A (110) film of InAs (approximately 11 Å thick, with N on the outermost As sites) was studied in DFT (PBE), where its work function equals 4.57 eV.
Within DFT (LDA), a sheet of InGaSe2 (space group R3m) (4 layers) is found to have a directionally averaged hole effective mass (harmonic mean) of 1.205 m_0.